DFT results

At the rev-vdW-DF2//r2SCAN+rVV10 level, SiH3Cl adsorbed on hydroxylated anatase TiO2(001), with 4.7 terminal OH per nm² (coverage 0.78 per nm², intact) (remark: not checked against measurements; partly dissociated, with a bond stretched by over 18%; the real surface's reconstruction is left out) shows an adsorption energy E$_{ads}$ (negative = exothermic) of -0.44 eV. At the rev-vdW-DF2 level, the cyclo[C(CO)CHCHCHCH] surface species on rhodium (211) (remark: this method missed its lab check) shows an E$_{ads}$ (negative if bound) of -3.79 eV and a formation energy w.r.t. H$_{2}$O(g) + CH$_{4}$(g) + H$_{2}$(g) of 5.39 eV.